1. Pb4SSe2Te (Pm, #6): r2SCAN+rVV10 mean radius of the first coordination shell around the lead site 2.983 Å